First-principles data

We ran DFT-r2SCAN on interstitial B in ZnInGaO4 (space group R3m) (ordered model, charge +3) and found that its distance between B and its nearest O neighbour is 1.38 angstrom, its bond-stretching force constant k between B and its nearest O neighbor is 24.9 eV/Å², its interatomic distance r(B–O) to the 2nd through 3rd closest O atoms is 1.40 angstrom, its radial force constant k_r between B and each of the 2nd to 3rd closest neighbouring O atoms is 20.8 eV/Å², its boron–zinc distance for the 2 closest zinc neighbors is 2.42 angstrom and its longitudinal force constant Φ_L(B–Zn) for the 2 Zn atoms nearest to B is 4.8 eV/Å².